OFR2 gives BiIn₂Ni₃ (space group P6/mmm) (P6/mmm ordered phase, 33% dissimilar pairs) (remark: doubtful: it includes the strain energy of another functional's geometry) an energy relative to the P-6m2 order of 23.04 meV/atom. AM05 predicts that HfZrSbAs (space group P3m1) (remark: doubtful: it includes the strain energy of another functional's geometry) has an energy relative to the P-6m2 order of 1.161 meV/atom. DFT-LDA gives Sn₂Ti₃Hf (space group P3̄m1) (P3̄m1 ordered phase, 43% dissimilar pairs) (remark: doubtful: it includes the strain energy of another functional's geometry) an energy relative to the P-6m2 order of -5.886 meV/atom. LAK gives Zr₃CN₂ (space group P6₃/mmc) (remark: doubtful: it includes the strain energy of another functional's geometry) an energy relative to the P-6m2 order of -6.749 meV/atom.